Computed values

Calculations on chalcopyrite GaAlAs2 (I-42d) with r2SCAN meta-GGA yield a magnetization M of 0.00 μB per atom. Calculations on Ru7Nb3O20 (P21/m) with r2SCAN meta-GGA (remark: the magnetic order is undecided) yield a magnetization M of 0.05 μB per atom. Calculations on As4O8 (C2/c) with r2SCAN+rVV10 yield a magnetization M of 0.00 μB per atom. With r2SCAN+rVV10, we obtain for Mg2Al2Si6C7O3 (P-3m1) a magnetization M of 0.00 μB per atom. With r2SCAN+rVV10, we obtain for Au3Sn (P63/mmc) a magnetization M of 0.00 μB per atom. Calculations on ZnAlTaO5 (Cc) with r2SCAN meta-GGA yield a magnetization M of 0.00 μB per atom. With r2SCAN+U+rVV10, we obtain for Ba4Fe6O12Se (I-43m) a magnetization M of 0.00 μB per atom. With r2SCAN meta-GGA, we obtain for LaTa3N6 (P21/m) a magnetization M of 0.00 μB per atom. With r2SCAN meta-GGA, we obtain for NiPd4 (I4/mmm) a magnetization M of 0.43 μB per atom. Calculations on HgMnTeO6 (Pna21) with r2SCAN meta-GGA yield a magnetization M of 0.00 μB per atom. With r2SCAN meta-GGA, we obtain for Fe3CoAs8 (P2/m) a magnetization M of 0.00 μB per atom. With r2SCAN meta-GGA, we obtain for La2Ir3Al9 (Cmcm) a magnetization M of 0.00 μB per atom.